SrCaNI (R-3m), (11-20) surface, 3.9 Å film / DFT (PBEsol) / electron affinity 1.87 eV
SrLaAgSe3 (P21/m) / DFT-LDA (remark: doubtful: it includes the strain energy of another functional's geometry) / formation energy -1.52 eV per atom
Pb4SeTeS2 (Cmmm) / AM05 (remark: doubtful: the cell and its end members may not have kept one structure) / energy of mixing from Pb4SeTe3 and Pb4SeS3 in the Cmmm structure 40.43 meV/atom
IrPd5 (P-6m2), Pt_Pd defect (site 2 of 3), on 1 of 45 sublattice sites / BEEF-vdW / density of states within about 0.4 eV of the Fermi level 1.754 states/eV per atom
Sc4MoAl3 (I4/mmm), Ti_Sc defect, dopant: Ti, 25% / WC / density of states within about 0.4 eV of the Fermi level 0.520 states/eV per atom
CeAu4ZnGa (I-4m2) / HISS / calculated band gap 0.00 eV
NaC (Immm) / r2SCAN0 / calculated widest gap near the Fermi level 5.671 eV / calculated gap between filled and empty levels 5.671 eV
HfTi2GeO8 (Cmmm) / PBEsol0 / calculated band gap 4.12 eV
Sc6IrAg5 (C2/m) / HISS / density of states within about 0.4 eV of the Fermi level 0.509 states/eV per atom
Ca2NiTe4O10Cl2 (P-1), neutral V_O defect (site 5 of 5), simulation box of 38 atoms / SOGGA / net spin moment of the cell 4.001 μB / largest spin moment on one atom 1.496 μB
Cr4Al13Si4 (I-4m2), Ni substituting for Si, 1 in 8 / MACE-MPA-0 (machine-learned potential) / substitution energy 0.14 eV
Sn5Se4 (P21/c), neutral Se interstitial, 36-atom cell, Sn-rich / PET-OMat-S (machine-learned potential) / formation energy 1.21 eV